{"formula": "TiSiGe", "sg": "C2/m", "case": "-1.2% biaxial strain in the (001) plane", "xc": "LDA", "electronic density of states near the Fermi level (within about 0.4 eV) [states/eV per atom]": 0.300, "strain-induced change in total energy [meV per atom]": 3.567, "avg. in-plane stress (+ = tension) [GPa]": -3.302}
{"formula": "TaSnSe4", "case": "2D form", "xc": "LDA", "electronic density of states near the Fermi level (within about 0.2 eV) [states/eV per atom]": 0.417}
{"formula": "HfSiC2", "sg": "R3m", "xc": "SCAN", "remark": "doubtful", "electron effective mass [m0]": 0.60}
{"formula": "In5AlP5As", "sg": "P3m1", "case": "+0.8% uniaxial strain along [1-100]", "xc": "r2SCAN", "directional harmonic mean hole mass ⟨1/m_h*⟩⁻¹ [m0]": 0.206, "strain-induced change in total energy [meV per atom]": 0.478, "longitudinal stress in uniaxial tension (+) or compression (−) [GPa]": 0.759}
{"formula": "RhNi4", "sg": "R-3m", "xc": "PBEsol", "density [g/cc]": 9.970, "mean nearest-neighbor separation [Å]": 2.464, "unit cell dimension a [Å]": 2.535, "length of lattice vector c [Å]": 30.32, "average distance from the Ni site to its 12 nearest neighbors [Å]": 2.506}
{"formula": "WC-type NbN", "sg": "P-6m2", "xc": "MS2", "remark": "doubtful: it includes the strain energy of another functional's geometry", "E − E(P63/mmc, form 1) [meV per atom]": -229.8}
{"formula": "LaSi2NbO8", "sg": "I-4m2", "case": "+2.25% biaxial strain in the (001) plane", "xc": "PBE", "unit cell dimension a [Å]": 7.102, "length of lattice vector c [Å]": 5.962, "density [g/cc]": 4.593, "mean nearest-neighbor separation [Å]": 1.764, "d_min(La–first shell) [Å]": 2.410, "longest La–neighbour distance in the first coordination sphere [Å]": 2.453}
{"formula": "ZrSe2", "sg": "Fm-3m", "xc": "revPBE", "remark": "doubtful", "electronic density of states near the Fermi level (within about 0.2 eV) [states/eV per atom]": 0.447}
{"formula": "cubic CsPbBr3", "sg": "Pm-3m", "xc": "r2SCAN", "calculated minimum vertical band gap [eV]": 2.181}
{"formula": "ScGaAl2N4", "sg": "P3m1", "xc": "PBE", "remark": "without LO-TO splitting", "maximum zone-center phonon frequency (no LO-TO splitting) [1/cm]": 774}
{"formula": "In3PAsSb", "sg": "Imm2", "case": "+1.5% biaxial strain in the (001) plane", "xc": "TPSS", "strain-induced change in total energy [meV per atom]": 2.417, "avg. in-plane stress (+ = tension) [GPa]": 0.941}
{"formula": "TaP", "sg": "P-6m2", "xc": "WC", "ΔE_f [eV/atom]": -1.0}